Computed values

Q: What does DFT (PBEsol) give for ordered Ta0.5Nb0.5N in Amm2?
A: The longitudinal speed of sound in a polycrystal is 7.344 km/s, the transverse speed of sound in a polycrystal is 4.294 km/s and the elastic Debye temperature is 648.7 K.

Q: What does DFT (PBEsol) give for ScZrCuZn in P4mm?
A: The longitudinal speed of sound in a polycrystal is 4.699 km/s, the transverse speed of sound in a polycrystal is 2.083 km/s and the elastic Debye temperature is 270.8 K.

Task: estimate the DFT (PBEsol) result for ordered Ta0.5Nb0.5Pd2 in Pmmm.
Answer: longitudinal speed of sound in a polycrystal 5.186 km/s, transverse speed of sound in a polycrystal 2.601 km/s and elastic Debye temperature 350.2 K

Task: estimate the DFT (PBEsol) result for Ta10CoRh in I4/mmm.
Answer: longitudinal speed of sound in a polycrystal 4.253 km/s, transverse speed of sound in a polycrystal 1.862 km/s and elastic Debye temperature 245.1 K

Task: estimate the DFT-LDA result for NaLi3Br4 in Pm-3m.
Answer: longitudinal speed of sound in a polycrystal 3.914 km/s, transverse speed of sound in a polycrystal 2.268 km/s and elastic Debye temperature 274.6 K

Task: estimate the PET-OMAD-S (machine-learned potential) result for Mo3Rh in Pm-3n.
Answer: longitudinal speed of sound in a polycrystal 5.927 km/s, transverse speed of sound in a polycrystal 2.878 km/s and elastic Debye temperature 391.1 K

Task: estimate the DFT (PBEsol) result for ordered Sr0.75Ca0.25Se in Pm-3m.
Answer: longitudinal speed of sound in a polycrystal 4.418 km/s, transverse speed of sound in a polycrystal 2.602 km/s and elastic Debye temperature 280.4 K

Q: What does DFT (PBEsol) give for ordered Ba0.25Sr1.75Au in P3m1?
A: The longitudinal speed of sound in a polycrystal is 2.170 km/s, the transverse speed of sound in a polycrystal is 1.072 km/s and the elastic Debye temperature is 103.7 K.

Q: What does DFT (PBEsol) give for Mg3Pd6Ag2Au in C2/m?
A: The longitudinal speed of sound in a polycrystal is 4.505 km/s, the transverse speed of sound in a polycrystal is 2.221 km/s and the elastic Debye temperature is 297.8 K.

Q: What does PET-OMAD-S+D3(BJ) (machine-learned potential) give for Cs2LiAlCl6 in Fm-3m?
A: The longitudinal speed of sound in a polycrystal is 3.780 km/s, the transverse speed of sound in a polycrystal is 2.166 km/s and the elastic Debye temperature is 250.1 K.

Task: estimate the MACE-MPA-0 (machine-learned potential) result for BaSrScAsO6 in F-43m.
Answer: longitudinal speed of sound in a polycrystal 6.998 km/s, transverse speed of sound in a polycrystal 4.135 km/s and elastic Debye temperature 583.0 K

Q: What does r2SCAN meta-GGA give for Hf3AgAu2Zn6 in Immm?
A: The longitudinal speed of sound in a polycrystal is 3.813 km/s, the transverse speed of sound in a polycrystal is 1.724 km/s and the elastic Debye temperature is 228.6 K.

Q: What does DFT (PBEsol) give for MnTiNbAu in P4mm?
A: The longitudinal speed of sound in a polycrystal is 4.801 km/s, the transverse speed of sound in a polycrystal is 2.460 km/s and the elastic Debye temperature is 328.2 K.

Task: estimate the PET-OMAD-S (machine-learned potential) result for BeTi in Pm-3m.
Answer: longitudinal speed of sound in a polycrystal 7.667 km/s, transverse speed of sound in a polycrystal 4.382 km/s and elastic Debye temperature 628.4 K

Q: What does DFT (PBEsol) give for Zr4Fe4AlGa in C2/m?
A: The longitudinal speed of sound in a polycrystal is 5.597 km/s, the transverse speed of sound in a polycrystal is 2.678 km/s and the elastic Debye temperature is 358.5 K.

Task: estimate the DFT (PBEsol) result for ZrNb3Ti4Ge4 in Amm2.
Answer: longitudinal speed of sound in a polycrystal 5.975 km/s, transverse speed of sound in a polycrystal 3.175 km/s and elastic Debye temperature 416.2 K

Q: What does r2SCAN meta-GGA give for Fe6Sn3Si2Ge in Immm?
A: The longitudinal speed of sound in a polycrystal is 5.143 km/s, the transverse speed of sound in a polycrystal is 1.902 km/s and the elastic Debye temperature is 274.9 K.

Q: What does DFT (PBEsol) give for ordered MgAl0.5Ga1.5O4 in R-3m?
A: The longitudinal speed of sound in a polycrystal is 7.755 km/s, the transverse speed of sound in a polycrystal is 4.142 km/s and the elastic Debye temperature is 635.0 K.

Task: estimate the DFT (PBEsol) result for HgMg3Te2Se2 in Amm2.
Answer: longitudinal speed of sound in a polycrystal 3.552 km/s, transverse speed of sound in a polycrystal 1.664 km/s and elastic Debye temperature 179.4 K

Task: estimate the DFT (PBEsol) result for Ag2Al2STeSe2 in C2.
Answer: longitudinal speed of sound in a polycrystal 4.117 km/s, transverse speed of sound in a polycrystal 1.937 km/s and elastic Debye temperature 223.7 K

Task: estimate the PET-OMAD-S (machine-learned potential) result for RuPtP in F-43m.
Answer: longitudinal speed of sound in a polycrystal 5.227 km/s, transverse speed of sound in a polycrystal 2.462 km/s and elastic Debye temperature 340.6 K

Q: What does WC give for MgInBi in F-43m?
A: The longitudinal speed of sound in a polycrystal is 2.932 km/s, the transverse speed of sound in a polycrystal is 1.366 km/s and the elastic Debye temperature is 148.6 K.

Task: estimate the PET-OMat-S (machine-learned potential) result for KTlGeCl6 in F-43m.
Answer: longitudinal speed of sound in a polycrystal 2.233 km/s, transverse speed of sound in a polycrystal 1.163 km/s and elastic Debye temperature 127.3 K

Task: estimate the DFT (PBEsol) result for TaNb2W2Mo in Amm2.
Answer: longitudinal speed of sound in a polycrystal 5.132 km/s, transverse speed of sound in a polycrystal 2.549 km/s and elastic Debye temperature 335.0 K

Q: What does DFT (PBEsol) give for ordered Zn0.75Cd0.25S0.25Te0.75 in Cm?
A: The longitudinal speed of sound in a polycrystal is 3.853 km/s, the transverse speed of sound in a polycrystal is 2.008 km/s and the elastic Debye temperature is 223.3 K.

Task: estimate the DFT (PBEsol) result for ordered Sn0.25Si0.375Ge0.375 in Pm.
Answer: longitudinal speed of sound in a polycrystal 5.169 km/s, transverse speed of sound in a polycrystal 3.024 km/s and elastic Debye temperature 344.9 K

Q: What does DFT (PBEsol) give for ordered BaHf0.5Ti0.5RhP2 in C222?
A: The longitudinal speed of sound in a polycrystal is 4.333 km/s, the transverse speed of sound in a polycrystal is 2.248 km/s and the elastic Debye temperature is 273.1 K.

Q: What does MACE-MPA-0 (machine-learned potential) give for Sr2ZrAlO6 in Fm-3m?
A: The longitudinal speed of sound in a polycrystal is 6.867 km/s, the transverse speed of sound in a polycrystal is 3.702 km/s and the elastic Debye temperature is 524.6 K.

Task: estimate the DFT (PBEsol) result for ordered Mg0.5Hg0.5Te0.5Se0.5 in Cm.
Answer: longitudinal speed of sound in a polycrystal 3.214 km/s, transverse speed of sound in a polycrystal 1.515 km/s and elastic Debye temperature 162.7 K

Q: What does DFT (PBEsol) give for CoNiZn2 in P4/mmm?
A: The longitudinal speed of sound in a polycrystal is 5.160 km/s, the transverse speed of sound in a polycrystal is 2.476 km/s and the elastic Debye temperature is 367.3 K.

Task: estimate the DFT (PBEsol) result for Ag6BiSb in Pmm2.
Answer: longitudinal speed of sound in a polycrystal 3.268 km/s, transverse speed of sound in a polycrystal 1.224 km/s and elastic Debye temperature 154.5 K

Q: What does MACE-MPA-0 (machine-learned potential) give for ordered Ba0.5Ca0.5GeO3 in Fm-3m?
A: The longitudinal speed of sound in a polycrystal is 7.340 km/s, the transverse speed of sound in a polycrystal is 4.369 km/s and the elastic Debye temperature is 632.4 K.